{"compound": "clean (0001) surface of titanium", "system": "Cl atom (in Cl4Mo; bonded to Mo, and to 2 Ti of the surface) of the adsorbed product of the step MoCl5 → MoCl4* + Cl*, surface coverage 0.84 nm⁻²", "method": "RPBE ΔSCF on r2SCAN+rVV10 geometries", "remark": "its lab check passed, but had no case like this; the product may have lower forms", "binding energy of the Cl 2p3/2 photoemission line (zero at the Fermi level, calibrated using one measured line) [eV]": 199.72}
{"compound": "T-phase (P42/nmc) Hf0.5Zr0.5O2 (101) film with 6 layers of metal ions and vacuum on both sides", "system": "indexed on a 3.6 × 3.6 × 5.2 Å cell, Hf and Zr in alternate planes, bare, doped with 1 La for Hf and 1 F for O per 45 Å² cell, dopants in the middle layers", "method": "r2SCAN+rVV10", "remark": "not checked against measurements; the doped film is only metastable", "average effective coordination number of La": 7.9, "average La bond length [Å]": 2.435, "average atoms-in-molecules (AIM) charge on lanthanum [e]": 2.16, "mean number of cations bound to F": 3, "average F bond length [Å]": 2.250, "average atoms-in-molecules (AIM) charge on fluorine [e]": -0.81}